DFT results

SevenNet-0 (machine-learned potential) run on PtIn2 [Fm-3m], at 2 GPa (remark: without LO-TO splitting) finished: highest phonon wavenumber at q = 0 (without LO–TO splitting) = 116 1/cm
DFT (PBE) run on Ce2CoAgIn [Pmc21], -1% biaxial strain in the (100) plane finished: a-axis lattice constant = 3.801 Å, unit-cell edge length b = 7.640 Å, length of lattice vector c = 7.795 Å, crystallographic density D_x = 8.243 g cm⁻³, average nearest-neighbor distance = 2.727 Å, shortest Co–X distance (X in the first shell) = 2.611 Å
r2SCAN meta-GGA run on ordered Cd0.5Zn0.5S [P3m1], ordered, space group P3m1, 25% unlike pairs finished: volume = 22.4 Å^3/atom
DFT (PBE) run on ordered Hf0.375Zr0.375Ti0.25O2 [C2] finished: volume = 11.2 Å^3/atom
SCAN run on ordered Hf0.5Ti0.5O2 [P-4m2] finished: calculated electronic band gap = 2.81 eV; vs lab value: Hf0.5Ti0.5O2 (orthorhombic, Pbcn): optical gap = 3.42 eV (film, annealed, indirect allowed transition, XPS Hf:Ti 0.38:0.62, optical absorption)
DFT-LDA run on Cd2MgSeTe2 [P3m1] finished: effective mass of electrons = 0.08 m_0
HSE06@PBE run on ordered KBr0.5I0.5 [P4/mmm], sheared by +6.75% between the [100] and [001] axes finished: calculated electronic band gap = 4.01 eV
rev-vdW-DF2 run on ordered Sn0.5Ge0.5O [Cmc21] finished: volume = 16.5 Å^3/atom
SevenNet-0 (machine-learned potential) run on CoFeNi2 [Pmmm] finished: lowest zone-centre optic mode frequency (negative when imaginary) = 107.3 1/cm
rev-vdW-DF2 run on GeC [P-6m2] finished: lowest zone-centre optic mode frequency (negative when imaginary) = 20.50 1/cm
PBE+D3(BJ) run on MoReS2Te2 [P3m1], +1.6% biaxial strain parallel to (0001) finished: a-axis lattice constant = 3.328 Å, length of lattice vector c = 12.70 Å, crystallographic density D_x = 8.200 g cm⁻³, average nearest-neighbor distance = 2.509 Å, shortest S–X distance (X in the first shell) = 2.370 Å, longest center-to-vertex distance in the S coordination polyhedron = 2.421 Å
DFT (PBEsol) run on CuNi [P-6m2] finished: volume = 10.8 Å^3/atom
r2SCAN meta-GGA run on ordered Zr0.5Ti0.5Sn [Pmn21] finished: calculated electronic band gap = 0.00 eV
DFT (PBEsol) run on Al3Ni2Y [P6/mmm], -4.5% biaxial strain parallel to (11-20) (remark: doubtful: the average over energy may be far from the value at the Fermi level itself, and can even change the other way) finished: N(E) within ~0.4 eV of E_F = 0.485 states/eV per atom
PBE+U run on double perovskite NiO6RuY2 finished: formation energy = -2.68 eV per atom
DFT (PBE) run on PbSi7C8 [P3m1], -3% uniaxial strain along [0001], other dimensions held finished: ΔE vs. the undeformed cell = 15.96 meV atom⁻¹, uniaxial stress σ (positive in tension) = -15.23 GPa